Simulation summary

Au2AgAl (No. 139) by DFT (r2SCAN) → EFG tensor eigenvalue V_zz for Au 3.91 ×10²¹ V/m², asymmetry parameter η of the Au EFG tensor 0.00, Au NQCC (absolute value) 51.7 MHz, max. NQR freq. (Au) 25.8 MHz